First-principles data

At the r2SCAN+D3(BJ) level, ordered W$_{0.5}$Mo$_{0.5}$S$_{1.5}$Te$_{0.5}$ in P3m1 shows a cell volume per atom of 19.5 Å³ per atom. At the LDA level, Sn2Ge2STe3 in Pm shows an E$_{form}$ of -0.16 eV/atom. According to HSE06, Na$_2$HfCl$_4$Br$_2$ in I4/m (remark: doubtful: it includes the strain energy of another functional's geometry) has an E$_{form}$ of -1.86 eV/atom. According to PBEsol, FeC$_2$ in Pmmn has a total magnetic moment per atom of 0.16 Bohr magnetons per atom. At the r²SCAN level, Cd$_2$GaAl$_2$ in P2/m shows a calculated density of 5.887 g/cm^3, an average nearest-neighbour interatomic distance of 2.796 Å, a length of lattice vector a of 4.837 Å, a unit-cell edge length b of 2.959 Å, a cell length c of 7.272 Å and a conventional unit-cell parameter β of 109.2 deg. According to r²SCAN, Cd$_2$HgS$_3$ in P6$_3$mc has a calculated VBM–CBM gap of 0.83 eV. According to PBEsol, Ga$_2$CrN$_3$ in C2/m has a cell volume per atom of 9.2 Å³ per atom. According to HSE06+BSE, CaMgS$_2$O$_8$ in P$\bar{3}$m1 has a binding energy of the first direct exciton of 1.181 eV, a photon energy of the first optically allowed exciton resonance of 6.797 eV and a RI at 589 nm (incl. excitons) of 1.662.